Simulation summary

At the rev-vdW-DF2//r²SCAN+rVV10 level, the reaction O-H* + HfCp(NMe2)3 → O-Hf(C5H5)(NMe2)2* + HNMe2 (HfCp(NMe2)3 = (cyclopentadienyl)tris(dimethylamido)hafnium) at a full inhibitor layer of butanoic acid (bound by nPrCOOH + OH* → C4H7O2* + H2O; 3.4 per nm²), less one molecule per cell, on amorphous SiO2 with 4.1 OH per nm² (1.45 nm² cell) (remark: not checked against measurements; from a constrained structure, not a true saddle; one patch of a glass that a learned potential made; the slab has a lower form) shows an apparent barrier (transition state vs. separated reactants) of -1.35 eV and a transition-state energy difference between the inhibited and uninhibited surfaces (inhibited − uninhibited, each at its best site) of 0.11 eV. According to r²SCAN+rVV10, the reaction Ru(EtCp)2 → C14H17Ru* + H* (by C-H scission; Ru(EtCp)2 = bis(ethylcyclopentadienyl)ruthenium) at a full inhibitor layer of trimethoxy(propyl)silane (bound by Si(nPr)(OMe)3 → SiC5H13O2* + CH2O* + ½ H2; 2.0 per nm²) on pristine Mo(110) (cell footprint 1.54 nm²) (remark: not checked against measurements; an unconfirmed saddle) has an apparent barrier (transition state vs. separated reactants) of 0.27 eV, an activation barrier from the adsorbed state of 1.06 eV and a transition-state energy difference between the inhibited and uninhibited surfaces (inhibited − uninhibited, each at its best site) of 3.36 eV. According to r²SCAN+rVV10, the reaction O-[C4H12NSi]* + Hf(NMe2)4 → O-Hf(NMe2)3* + [C4H12NSi]NMe2 (Hf(NMe2)4 = tetrakis(dimethylamido)hafnium) at a full inhibitor layer of bis(dimethylamino)dimethylsilane (bound by SiMe2(NMe2)2 + H* → SiC4H12N* + C2H7N; 1.7 per nm²) on a-HfO2 with a surface OH coverage of 6.7 per nm² (cell footprint 1.19 nm²) (remark: not checked against measurements; a higher saddle may lie on the way; an unconfirmed saddle; one patch of a glass that a learned potential made; other bonds change too) has an apparent barrier (transition state vs. separated reactants) of 0.84 eV and an activation barrier from the adsorbed state of 1.74 eV. At the r²SCAN+rVV10 level, the reaction AcOH → OAc* + H* (by O-H scission, with further changes of bonds; AcOH = acetic acid) on pristine C54-TiSi2(001) (cell footprint 1.57 nm²) (remark: this method missed its lab check on barriers; other bonds change too; the slab has a lower form) shows an apparent barrier (transition state vs. separated reactants) of -1.36 eV.